[optB88-vdW//r2SCAN+rVV10] amorphous SiO2 surface with an OH density of 4.1 nm⁻², reaction O-H* + B2H6 → O-BH2* + BH3* + H2 (with further changes of bonds), in-plane cell area 1.45 nm² (remark: r2SCAN+rVV10 missed its lab check on barriers; one patch of a glass that a learned potential made; other bonds change too; the slab has a lower form): activation barrier (from the adsorbed state) = 0.97 eV, transition-state energy (relative to the separated reactants) = 0.46 eV